compound & space group & theory & lowest optical phonon frequency at Γ (imaginary shown as negative) [cm-1] \\
\hline
CrO$_4$Rb$_3$ & I$\bar{4}$2m, No. 121 & CHGNet 0.3.0 (machine-learned potential) & -74.42 \\
Ca2LaBiO6 & C2/m & DFT (PBEsol) & -82.15 \\
YCu2As2 & P-3m1 & MACE-MPA-0 (machine-learned potential) & 68.47 \\
YPO$_4$ (yttrium phosphate) & I4$_1$/amd, No. 141 & r2SCAN meta-GGA & -773.6 \\
CaIn2O4 & Fd-3m & DFT (PBEsol) & 90.36 \\
Ga5AlN2Sb4 & P3m1 & PET-MAD-S 1.6 (machine-learned potential) & -52.48 \\
TiV$_5$W$_2$ & I4/mmm, No. 139 & DFT (PBEsol) & 138.6 \\
NaCaYF6 & P3 & PET-MAD-S 1.6 (machine-learned potential) & 84.23 \\